Relaxed structures from a DFT study of an O vacancy near the interface of orthorhombic HfO2(100) on amorphous SiO2

They can include metastable forms and reference structures, such as a clean host or a free molecule. Learned potentials proposed many of the starting structures, and made any amorphous part.

A reaction's end (H2Hf50O173Si37), relaxed in HSE06:
262
Lattice="11.2608 0 0 0.0512 11.2991 0 0 0 25.829" pbc="T T T"
O 9.644 7.982 0.016
O 11.169 10.229 0.042
O 6.72 1.076 0.129
O 2.875 6.015 0.182
O 4.936 7.643 0.222
O 9.276 1.903 0.274
O 0.332 6.768 0.34
O 7.235 8.848 0.259
O 4.881 4.157 0.414
O 2.451 10.924 0.393
Hf 2.403 1.843 0.944
Hf 9.074 4.117 0.942
Hf 1.087 4.958 0.949
Hf 3.548 9.293 1.086
Hf 11.25 8.581 1.196
Hf 5.886 2.795 1.34
Hf 4.623 5.873 1.297
Hf 6.807 10.69 1.251
Hf 10.422 0.616 1.431
Hf 8.194 7.389 1.403
O 8.757 10.713 1.747
O 4.225 1.615 1.785
O 10.861 3.702 1.843
O 6.555 6.201 1.881
O 1.85 8.438 1.9
O 7.669 3.33 2.408
O 2.012 3.403 2.422
O 5.312 10.065 2.396
O 0.941 1.101 2.457
O 8.855 5.597 2.571
O 4.149 7.889 2.644
O 9.884 7.912 2.558
O 6.468 1.021 2.707
O 3.216 5.577 2.668
O 10.992 10.2 2.675
O 0.721 6.124 2.949
O 5.293 4.01 3.018
O 7.477 8.653 2.982
O 3.015 10.693 3.032
O 9.767 1.629 3.108
Hf 4.596 0.521 3.595
Hf 0.26 2.845 3.605
Hf 7.031 5.104 3.635
Hf 2.412 7.304 3.609
Hf 9.238 9.666 3.71
Hf 7.92 1.812 4.008
Hf 3.419 4.064 4.008
Hf 10.263 6.285 4.01
Hf 5.631 8.568 3.957
Hf 1.258 10.844 3.981
O 3.481 1.971 4.461
O 10.299 4.227 4.517
O 5.804 6.51 4.476
O 1.247 8.761 4.504
O 8.067 11.064 4.525
O 0.506 1.298 5.037
O 7.275 3.562 5.041
O 9.529 8.084 5.047
O 5.042 10.325 5.011
O 2.737 5.813 5.113
O 1.666 3.547 5.197
O 8.433 5.813 5.197
O 3.927 8.059 5.239
O 6.151 1.3 5.284
O 10.671 10.348 5.255
O 4.657 4.261 5.704
O 0.164 6.52 5.721
O 6.923 8.802 5.672
O 2.441 11.056 5.723
O 9.123 2.023 5.753
Hf 2.285 1.805 6.263
Hf 9.07 4.077 6.273
Hf 4.551 6.332 6.257
Hf 0.07 8.608 6.258
Hf 6.822 10.857 6.257
Hf 10.319 0.635 6.616
Hf 5.833 2.875 6.63
Hf 1.351 5.124 6.64
Hf 8.084 7.409 6.581
Hf 3.616 9.644 6.602
O 6.394 6.227 7.102
O 1.905 8.509 7.12
O 4.112 1.738 7.161
O 10.895 3.964 7.162
O 8.636 10.793 7.168
O 0.831 1.149 7.634
O 9.86 7.942 7.63
O 5.378 10.204 7.623
O 7.607 3.43 7.689
O 3.142 5.647 7.674
O 8.743 5.672 7.811
O 4.248 7.948 7.84
O 11 10.188 7.819
O 6.496 1.145 7.91
O 1.99 3.382 7.873
O 0.762 6.245 8.335
O 7.496 8.538 8.323
O 9.741 1.74 8.415
O 5.247 3.953 8.383
O 3.041 10.781 8.364
Hf 4.72 0.627 8.893
Hf 0.193 2.874 8.923
Hf 6.914 5.21 8.88
Hf 2.484 7.416 8.867
Hf 9.201 9.698 8.861
Hf 10.166 6.395 9.169
Hf 1.201 10.824 9.191
Hf 7.883 1.927 9.297
Hf 3.417 4.071 9.284
Hf 5.67 8.653 9.267
O 1.204 8.756 9.647
O 5.656 6.573 9.669
O 10.279 4.334 9.808
O 3.546 1.965 9.928
O 8.245 11.218 9.964
O 0.592 1.269 10.22
O 2.715 5.828 10.22
O 9.557 8.133 10.211
O 5.123 10.426 10.206
O 7.257 3.712 10.363
O 8.377 5.952 10.373
O 10.653 10.348 10.368
O 6.136 1.453 10.547
O 1.632 3.537 10.504
O 3.86 8.178 10.529
O 6.945 8.9 10.941
O 4.622 4.297 11.003
O 11.272 6.542 11.002
O 9.036 2.191 11.07
O 2.264 10.855 11.09
Hf 2.27 1.617 11.447
Hf 4.415 6.387 11.426
Hf 0.118 8.632 11.414
Hf 8.992 4.247 11.457
Hf 6.644 10.914 11.603
Hf 9.778 0.397 11.672
Hf 1.187 5.167 11.816
Hf 8.195 7.54 11.83
Hf 5.878 3.047 12.049
O 6.351 6.319 12.131
O 1.797 8.282 12.3
Hf 3.325 9.517 12.308
O 10.837 3.797 12.38
H 0.649 1.278 12.647
O 8.352 10.923 12.568
O 2.942 5.776 12.772
O 9.853 8.266 12.845
O 3.472 0.894 12.915
O 8.786 5.774 12.949
O 6.074 1.254 13.046
O 10.936 10.449 12.965
O 1.854 3.151 13.09
O 5.199 10.323 13.062
H 10 1.756 13.23
O 7.452 3.787 13.167
O 4.591 7.678 13.16
Si 0.102 2.555 13.296
O 4.465 3.346 13.478
O 7.271 8.198 13.541
Si 6.075 7.166 13.553
Si 4.81 0.489 13.747
O 0.725 5.785 13.7
Si 10.307 9.351 13.998
Si 7.814 5.121 14.104
O 2.762 9.803 14.209
Si 3.061 3.404 14.256
Si 2.198 6.041 14.263
O 6.468 5.943 14.586
O 0.316 8.747 14.775
O 0.113 2.615 14.877
O 2.79 4.771 15.07
O 2.472 7.343 15.148
O 9.185 9.62 15.131
Si 1.887 8.858 15.162
O 4.814 0.678 15.365
O 2.853 2.262 15.389
O 8.702 4.952 15.436
O 0.412 0.241 16.029
Si 11.138 1.746 16.2
Si 4.103 1.826 16.303
O 9.505 7.324 16.384
O 9.543 1.651 16.482
O 5.017 3.17 16.477
Si 9.202 8.908 16.6
Si 9.403 5.741 16.677
O 1.812 9.417 16.7
O 10.788 4.97 17.02
O 7.463 3.059 17.213
Si 0.602 10.382 17.167
O 0.59 2.588 17.382
O 7.776 9.104 17.396
O 10.442 9.603 17.4
Si 8.678 2.167 17.742
Si 6.018 3.582 17.677
O 3.679 1.392 17.814
Si 11.041 3.784 18.11
O 6.088 5.15 18.096
O 8.615 5.57 18.062
O 8.067 0.916 18.549
O 0.955 11.19 18.525
O 9.669 3.083 18.647
Si 7.061 8.893 18.861
O 5.555 2.749 18.98
Si 7.322 5.798 18.963
O 5.445 9.035 19.144
Si 4.246 1.855 19.278
O 7.292 7.364 19.279
O 0.618 4.317 19.352
O 1.244 6.883 19.686
Si 8.417 0.102 19.895
O 7.768 9.95 19.86
Si 0.321 10.899 19.978
O 10.042 11.265 20.016
O 4.701 0.551 20.09
O 0.48 9.323 20.161
O 3.291 2.67 20.323
O 7.454 5.051 20.382
Si 1.139 5.419 20.37
O 3.053 8.722 20.357
Si 1.534 8.206 20.576
Si 4.659 8.779 20.561
O 2.615 5.086 20.895
O 0.973 0.45 21.137
O 7.953 0.957 21.162
O 5.069 4.358 21.169
O 5.148 7.435 21.322
Si 3.56 3.896 21.382
Si 4.679 0.188 21.669
Si 6.567 4.626 21.659
O 0.18 5.499 21.675
O 5.035 9.915 21.655
O 1.131 7.889 22.114
O 3.261 0.464 22.333
O 7.204 3.279 22.253
Si 7.234 1.681 22.375
Si 1.691 0.668 22.546
O 5.752 1.059 22.501
O 6.48 5.783 22.792
Si 0.465 6.593 22.837
Si 5.44 7.025 22.862
O 3.367 3.651 22.98
O 1.382 2.137 23.148
O 4.073 6.683 23.638
O 8.086 1.405 23.732
O 10.362 6.77 23.675
O 6.149 8.223 23.718
O 1.256 10.882 23.659
O 1.608 6.175 23.883
Si 2.515 2.85 24.106
Si 2.819 6.944 24.658
O 3.317 1.746 24.946
Si 7.911 1.918 25.23
O 2.647 8.47 25.155
Si 5.861 8.676 25.222
Si 1.153 11.069 25.24
Si 10.145 6.437 25.259
O 1.879 3.577 25.471
O 10.634 4.789 25.505
O 7.422 3.414 25.599
O 5.192 10.098 25.616
O 0.591 1.234 25.761
O 8.601 5.893 25.805
